First-principles data

Crystal  Symmetry  Functional  Effective mass of electrons [m_e]
monoclinic NaCa₂LaS₄  P2/m, #10  r2SCAN  0.55